At the RPBE ΔSCF on r²SCAN+rVV10 geometries level, a surface Cu atom (bonded to 9 Cu, and to Ge and I of the adsorbate; level with the adsorbate-free surface's top heavy atom) beside reacted GeI4 (split into GeI (on Cu) and 3 × I (on Cu)) on bare Cu(111) (coverage 1.14 per nm²) (remark: its lab check passed, but had no case like this; other products may be lower) shows a binding energy of the Cu 2p3/2 photoemission line (zero at the Fermi level, calibrated using one measured line) of 932.82 eV and a binding energy offset of the copper 2p3/2 photoemission peak from the substrate's own peak of 0.01 eV.